When PdAu3 (Fmmm) is calculated with r²SCAN, the near-Fermi-level density of states (DOS, window half-width ≈ 0.4 eV) is 0.299 states/eV per atom.
When LaMn2Ge2N (Cmmm) (biaxial ε∥ = -1%, (001) plane) is calculated with r²SCAN, the near-Fermi-level density of states (DOS, window half-width ≈ 0.4 eV) is 0.471 states/eV per atom, the maximum phonon frequency at Γ (simulation cell) is 496.9 cm⁻¹, the maximum site-projected spin moment is 3.043 Bohr magnetons, the E(ε) − E(0) is 2.049 meV per atom and the mean in-plane stress (negative in compression) is -2.223 GPa.
When BaSr3Ni4Si4 (I4mm) (+1.5% biaxial strain in the (100) plane) is calculated with HSE, the near-Fermi-level density of states (DOS, window half-width ≈ 0.4 eV) is 0.525 states/eV per atom, the E(ε) − E(0) is 2.314 meV per atom and the mean in-plane stress (negative in compression) is 0.927 GPa.
When HfTiZr2N (Pmmm) is calculated with r²SCAN, the near-Fermi-level density of states (DOS, window half-width ≈ 0.4 eV) is 0.866 states/eV per atom and the mixing energy relative to Hf2Zr2N and Ti2Zr2N in the P4/mmm structure is -2.831 meV per atom.
We ran r2SCAN+SOC on Pd4S (P-42_1c) and found that its near-Fermi-level density of states (DOS, window half-width ≈ 0.4 eV) is 0.577 states/eV per atom.
We ran r²SCAN on Cd2SnPbBi4 (I-4) and found that its near-Fermi-level density of states (DOS, window half-width ≈ 0.4 eV) is 0.183 states/eV per atom, its maximum phonon frequency at Γ (simulation cell) is 145.6 cm⁻¹ and its mixing energy relative to CdSnBi2 and CdPbBi2 in the I-42d structure is -0.344 meV per atom.
When Mn2NiGe (P4/mmm) is calculated with GGA-PBEsol, the near-Fermi-level density of states (DOS, window half-width ≈ 0.4 eV) is 0.874 states/eV per atom, the spin polarization near the Fermi level is -0.43 % and the maximum site-projected spin moment is 2.278 Bohr magnetons.
We ran r2SCAN+rVV10 on TaCu2 (Fmmm) and found that its near-Fermi-level density of states (DOS, window half-width ≈ 0.4 eV) is 0.711 states/eV per atom.
When VTa4MoC6 (P-3m1) is calculated with MS-PBEl, the near-Fermi-level density of states (DOS, window half-width ≈ 0.4 eV) is 0.416 states/eV per atom.
When Pt4Al3Sn5 (P-43m) is calculated with TPSS (remark: doubtful), the near-Fermi-level density of states (DOS, window half-width ≈ 0.4 eV) is 0.253 states/eV per atom.
When ZrTi5N6 (P-3m1) is calculated with WC, the near-Fermi-level density of states (DOS, window half-width ≈ 0.4 eV) is 0.399 states/eV per atom.
When Hf3ScN (Cmcm) is calculated with HSE12, the near-Fermi-level density of states (DOS, window half-width ≈ 0.4 eV) is 0.458 states/eV per atom.
When TaRhNiMn (I-4m2) is calculated with optB88-vdW, the near-Fermi-level density of states (DOS, window half-width ≈ 0.4 eV) is 0.848 states/eV per atom and the maximum site-projected spin moment is 2.258 Bohr magnetons.
We ran AM05 on AuAg4Sn (Pm) and found that its near-Fermi-level density of states (DOS, window half-width ≈ 0.4 eV) is 0.270 states/eV per atom.
When Co2NiPt3Cu6 (C2/m) is calculated with HSE, the near-Fermi-level density of states (DOS, window half-width ≈ 0.4 eV) is 0.299 states/eV per atom, the spin polarization near the Fermi level is -14.15 % and the maximum site-projected spin moment is 2.023 Bohr magnetons.
We ran GGA-PBEsol on B1 ScN and found that its near-Fermi-level density of states (DOS, window half-width ≈ 0.4 eV) is 0.043 states/eV per atom, its Voigt–Reuss–Hill shear modulus is 166.6 GPa, its Young's modulus E in the Hill approximation is 396.9 GPa, its elastic constant C11 is 430.0 GPa, its elastic constant C12 is 106.3 GPa and its elastic constant C44 is 169.8 GPa.
We ran LDA on MnGaSn (I4mm) (biaxial ε∥ = +1%, (001) plane) and found that its near-Fermi-level density of states (DOS, window half-width ≈ 0.4 eV) is 0.780 states/eV per atom and its maximum site-projected spin moment is 2.998 Bohr magnetons.
When MoSnO2 (C2/m) is calculated with HSE, the near-Fermi-level density of states (DOS, window half-width ≈ 0.4 eV) is 0.200 states/eV per atom and the maximum site-projected spin moment is 1.863 Bohr magnetons.
We ran LDA on Mo2WH3 (Cmcm) and found that its near-Fermi-level density of states (DOS, window half-width ≈ 0.4 eV) is 0.438 states/eV per atom and its mixing energy relative to WH and MoH in the P63/mmc structure is -1.579 meV per atom.
When Ba2Sb (I4/mmm) is calculated with GGA-PBEsol (remark: doubtful), the near-Fermi-level density of states (DOS, window half-width ≈ 0.4 eV) is 0.665 states/eV per atom.
We ran HSE on Sn3Si2Ge2C3 (Cm) and found that its near-Fermi-level density of states (DOS, window half-width ≈ 0.4 eV) is 0.143 states/eV per atom.
We ran HISS+SOC on La3Y3Zn3AlTl2 (Imm2) and found that its near-Fermi-level density of states (DOS, window half-width ≈ 0.4 eV) is 0.541 states/eV per atom.
When Nb8TeSe3 (I4mm) is calculated with rVV10, the near-Fermi-level density of states (DOS, window half-width ≈ 0.4 eV) is 0.641 states/eV per atom, the Voigt–Reuss–Hill shear modulus is 35.65 GPa, the Young's modulus E in the Hill approximation is 91.37 GPa, the maximum phonon frequency at Γ (simulation cell) is 250.2 cm⁻¹, the mixing energy relative to Nb2Se and Nb2Te in the P4/nmm structure is 0.515 meV per atom and the Voigt-Reuss-Hill Poisson ratio ν_VRH is 0.281.
When Ta3Nb3MoW2Mn3 (Imm2) is calculated with r²SCAN, the near-Fermi-level density of states (DOS, window half-width ≈ 0.4 eV) is 0.634 states/eV per atom, the maximum phonon frequency at Γ (simulation cell) is 255.2 cm⁻¹ and the mixing energy relative to TaNbMoMn and TaNbWMn in the F-43m structure is -0.431 meV per atom.